Calculations on LiCu2Ge [Fm-3m] with PBEsol yield an elastic constant C44 of 90.09 GPa and a Poisson's ratio (Hill average) of 0.308.
With PET-OMat-S (machine-learned potential), we obtain for PtGeO<sub>2</sub> [R-3m] (remark: without LO-TO splitting) a highest zone-center phonon frequency of 478 cm-1.